DFT results

Task: estimate the LDA (VWN) result for TaMoCo4Al2 (P4/mmm, No. 123) (ε_biax = +1.5% in the (001) plane).
Answer: mean density of states in a window of roughly ±0.2 eV centred on E_F 0.925 states/eV per atom, spin polarization P close to the Fermi level -27.56 % and largest atomic spin magnetic moment 0.849 μB

Q: What does DFT-PBEsol give for MgCu2TiTe4 (I-42m, No. 121)?
A: The atomic volume is 28.0 Å³/atom.

Task: estimate the GW (G0W0 from r²SCAN) result for C8H26Al2N4 (P-1, No. 2) (under 1.5 GPa).
Answer: calculated E_g (direct) 6.410 eV

Task: estimate the DFT-PBEsol result for DyLuNi2Ga4 (Amm2) (remark: not the ground state).
Answer: atomic volume 16.3 Å³/atom

Q: What does TASK give for Ti8Si2C3N (Cm, No. 8) (shear strain of +1.5% between the [001] and [010] directions)?
A: The mean density of states in a window of roughly ±0.4 eV centred on E_F is 0.407 states/eV per atom.

Q: What does MACE-MPA-0 (machine-learned potential) give for Sm2CrMoO8 (I-4m2, No. 119)?
A: The atomic volume is 15.3 Å³/atom.

Q: What does SevenNet-l3i5 (machine-learned potential) give for a nanosheet of TiSSe (uniaxial ΔL/L_0 = +2% along the in-plane direction orthogonal to a shortest lattice vector)?
A: The E(ε) − E(0) is 2.399 meV/atom and the uniaxial stress (tension positive) is 1.096 N/m.

Q: What does DFT-PBEsol give for Zr5N4 (R-3m) (at 10 GPa)?
A: The atomic volume is 12.6 Å³/atom.